First-principles data

Formula; Space group; Case; Method; Density of states within about 0.4 eV of the Fermi level [states/eV per atom]; Spin polarisation near the Fermi level [%]; Net spin moment of the cell [μB]; Largest spin moment on one atom [μB]
Hf₄CoAg; P4/mmm; Au incorporated on the Ag sublattice, 1 out of 4; optPBE-vdW; 0.705; -6.35; 1.887; 0.618